Crystal; Space group; Case; Functional; Remark; Result
tetragonal TaRuPt2; P4/mmm; neutral Ta vacancy, 32-atom cell; HSE06 hybrid DFT; -; electronic density of states near the Fermi level (within about 0.4 eV) 0.448 states/eV per atom
rhombohedral Cr3GaTiSe8; R3m; neutral Se vacancy (next to 3 Cr), 26-atom cell, from the pure elements; r2SCAN meta-GGA; -; defect formation energy 2.43 eV
tetragonal YAg2Al2(1 1 0) surface; P4/nmm; 8.5 Å film; N12; doubtful: it includes the strain energy of another functional's geometry; surface energy σ 1.40 J/m^2
VRh8; -; slab model of the (100) surface, about 8 Å thick ({110} on the underlying cubic axes), with Ir for the outermost Rh; DFT-LDA; -; WF 4.82 eV
triclinic K2MnHgCl6; P-1; substitutional I on the Cl site (site 2 of 3), 1 in 18; DFT (PBEsol); not the ground state; energy of substitution 0.68 eV
orthorhombic WMoGe4; Cmmm; neutral Ge vacancy (next to 5 Ge, 3 Mo and 2 W), 36-atom cell, from the pure elements; r2SCAN meta-GGA; -; defect formation energy 1.50 eV
TaNbMoMn; P4mm; (110) surface, 13.2 Å film; HSE06 hybrid DFT; -; calculated E_g 0.00 eV
Ag2FeSnSe4; Pmn21; V substituting for Sn, 1 in 4; r2SCAN+rVV10; doubtful: it includes the strain energy of another functional's geometry; energy of substitution -0.47 eV
monoclinic Ag2GaAl6; C2/m; -; r2SCAN+SOC; -; electronic density of states near the Fermi level (within about 0.2 eV) 0.333 states/eV per atom
cubic MgZrPdCu; F-43m; neutral Pd-on-Mg antisite, 32-atom cell; r2SCAN meta-GGA; -; "average outward displacement of the defect's nearest neighbors 0.060 Å; maximum change in position of a host atom 0.095 Å"
monoclinic AuSnAs; C2; -; HISS; -; calculated E_g 0.35 eV
tetragonal CaLaSe2; P4/mmm; neutral Ca-on-La antisite, 32-atom cell; r2SCAN+SOC; -; electronic density of states near the Fermi level (within about 0.4 eV) 0.327 states/eV per atom
rhombohedral Sc2InGaN4; R3m; neutral In-on-Ga antisite, 32-atom cell; r2SCAN meta-GGA; -; "average outward displacement of the defect's nearest neighbors 0.075 Å; maximum change in position of a host atom 0.082 Å"
cubic MgAg2Zn; Fm-3m; -; SOGGA; -; electronic density of states near the Fermi level (within about 0.4 eV) 0.276 states/eV per atom
orthorhombic In7AlP4As4; Cmm2; neutral In-on-As antisite (next to 1 Al and 3 In), 32-atom cell; DFT (PBEsol); -; calculated gap between the highest occupied and lowest unoccupied levels 0.000 eV
tetragonal Cd5S2Se3(1 0 0) surface; I-4m2; 4.2 Å film; HSE06 hybrid DFT; -; E_vac − E_VBM 6.28 eV